Computed values

Q: What does HSE give for a nearest-neighbor Zr<sub>La</sub>–Y<sub>La</sub> pair in hexagonal lanthanum sesquioxide (P-3m1) (charge 0, spin 1/2, about Cs symmetry, nucleus: La with 7 O at 2.38 to 2.68 Å, 4.0 Å from the atom with the most spin, mean of 2 alike) (remark: this charge is never the stable one; the isotropic part lacks core polarization)?
A: The isotropic ¹³⁹La hyperfine coupling a is 16.5 MHz and the axial ¹³⁹La hyperfine coupling b (A∥ = a + 2b) is 0.43 MHz.

Task: estimate the r²SCAN on HSE06 geometries result for a nearest-neighbor La<sub>Zr</sub>–C<sub>O</sub> pair in monoclinic zirconium(IV) oxide (charge 0, spin 1/2, on the O site with 4 Zr at a mean 2.21 Å, about C1 symmetry, nucleus: La with 6 O at 2.25 to 2.46 Å and 1 C at 2.57 Å, part of the defect, 2.57 Å from the atom with the most spin) (remark: the isotropic part lacks core polarization).
Answer: isotropic ¹³⁹La hyperfine coupling a 6.93 MHz and axial ¹³⁹La hyperfine coupling b (A∥ = a + 2b) 17.9 MHz

Task: estimate the HSE result for a nearest-neighbor La<sub>Hf</sub>–C<sub>O</sub> pair in monoclinic hafnium(IV) oxide (P2<sub>1</sub>/c) (charge 0, spin 1/2, on the O site with 4 Hf at a mean 2.20 Å, about C1 symmetry, nucleus: La with 6 O at 2.24 to 2.45 Å and 1 C at 2.56 Å, part of the defect, 2.56 Å from the atom with the most spin) (remark: the isotropic part lacks core polarization).
Answer: isotropic ¹³⁹La hyperfine coupling a 5.36 MHz and axial ¹³⁹La hyperfine coupling b (A∥ = a + 2b) 18.6 MHz

Task: estimate the DD-PBE0 on HSE06 geometries result for a nearest-neighbor La<sub>Zr</sub>–La<sub>Zr</sub> pair in tetragonal zirconium(IV) silicate (I4<sub>1</sub>/amd) (charge -1, spin 1/2, about Cs symmetry, nucleus: La with 8 O at 2.29 to 2.53 Å, part of the defect, 2.41 Å from the atom with the most spin) (remark: the isotropic part lacks core polarization).
Answer: isotropic ¹³⁹La hyperfine coupling a -45.7 MHz and axial ¹³⁹La hyperfine coupling b (A∥ = a + 2b) 52.9 MHz

Task: estimate the HSE result for a nearest-neighbor La<sub>Hf</sub>–C<sub>O</sub> pair in ordered Hf<sub>0.5</sub>Zr<sub>0.5</sub>O<sub>2</sub> (Pc) (polar orthorhombic phase, Hf and Zr in alternate (001) planes, charge 0, spin 1/2, on the O site with 2 Hf and 2 Zr at a mean 2.19 Å, about C1 symmetry, nucleus: La with 7 O at 2.29 to 2.79 Å and 1 C at 2.58 Å, part of the defect, 2.58 Å from the atom with the most spin) (remark: this charge is never the stable one; the isotropic part lacks core polarization).
Answer: isotropic ¹³⁹La hyperfine coupling a -17.9 MHz and axial ¹³⁹La hyperfine coupling b (A∥ = a + 2b) 7.24 MHz

Q: What does PBEsol on HSE06 geometries give for a nearest-neighbor Y<sub>Al</sub>–La<sub>Al</sub> pair in alpha-aluminum(III) oxide (R-3c) (charge +2, spin 1, about C1 symmetry, nucleus: La with 10 O at 2.14 to 2.97 Å, part of the defect, 4.21 Å from the atom with the most spin) (remark: the isotropic part lacks core polarization)?
A: The isotropic ¹³⁹La hyperfine coupling a is 24.0 MHz and the axial ¹³⁹La hyperfine coupling b (A∥ = a + 2b) is 23.7 MHz.